First-principles data

| Compound | Symmetry | System | Method | Volume per atom [Å³ per atom] |
|---|---|---|---|---|
| hexagonal GeMn$_3$ | P6$_3$/mmc | -0.75% uniaxial strain along [0001] | DFT (r2SCAN) | 14 |